First-principles data

formula	space group	method	result
silver(II) fluoride	#64	rVV10	shear modulus (Hill average) 11.90 GPa; Young's modulus (Hill average) 33.18 GPa; Poisson's ratio (Hill average) 0.394
Ti2RuNiP2	I-42d	MACE-MPA-0 (machine-learned potential)	shear modulus (Hill average) 36.73 GPa; Young's modulus (Hill average) 103.0 GPa; elastic constant C11 222.3 GPa; elastic constant C12 163.8 GPa; elastic constant C13 148.2 GPa; elastic constant C33 221.2 GPa
Li2Ti3TaO8	P4332	PET-OMat-S (machine-learned potential)	shear modulus (Hill average) 50.51 GPa; Young's modulus (Hill average) 131.6 GPa; elastic constant C11 161.4 GPa; elastic constant C12 86.00 GPa; elastic constant C44 61.45 GPa; Poisson's ratio (Hill average) 0.303
CdZnZr$_4$N	#2	MACE-MPA-0 (machine-learned potential)	shear modulus (Hill average) 48.72 GPa; Young's modulus (Hill average) 127.8 GPa; Poisson's ratio (Hill average) 0.311; longitudinal speed of sound in a polycrystal 5.001 km/s; transverse speed of sound in a polycrystal 2.618 km/s; elastic Debye temperature 329.2 K
Sn4TeS7	P3m1	rVV10	shear modulus (Hill average) 18.32 GPa; Young's modulus (Hill average) 46.46 GPa; elastic constant C11 102.8 GPa; elastic constant C12 30.70 GPa; elastic constant C13 16.73 GPa
Hf3Si5Ge	C2	PET-MAD-S 1.6 (machine-learned potential)	shear modulus (Hill average) 91.36 GPa; Young's modulus (Hill average) 222.9 GPa; Poisson's ratio (Hill average) 0.220; longitudinal speed of sound in a polycrystal 5.482 km/s; transverse speed of sound in a polycrystal 3.284 km/s; elastic Debye temperature 426.6 K
Cd$_3$SnSeTe$_3$	#38	PET-MAD-S 1.6 (machine-learned potential)	shear modulus (Hill average) 12.33 GPa; Young's modulus (Hill average) 32.95 GPa; Poisson's ratio (Hill average) 0.336; longitudinal speed of sound in a polycrystal 2.939 km/s; transverse speed of sound in a polycrystal 1.460 km/s; elastic Debye temperature 152.2 K
Ag2Rh5	I4/mmm	PET-OMat-S (machine-learned potential)	shear modulus (Hill average) 81.73 GPa; Young's modulus (Hill average) 211.6 GPa; elastic constant C11 336.3 GPa; elastic constant C12 81.82 GPa; elastic constant C13 121.6 GPa; elastic constant C33 230.3 GPa